rhombohedral GaAlSb₂(112̄0) surface (space group R3m) (8.7 Å film) was studied in PET-OMat-S (machine-learned potential), where its surface energy σ equals 0.5 J m-2.

orthorhombic cesium lead tribromide(010) surface (6.8 Å film) was studied in PBEsol, where its surface energy σ equals 0.2 J m-2.